At the AM05 level, Pb6ZnSnSe3Te5 in Amm2 (remark: doubtful: the cell and its end members may not have kept one structure) shows a mixing energy relative to Pb6Sn2Se3Te5 and Pb6Zn2Se3Te5 in the Amm2 structure of -2.016 meV/atom.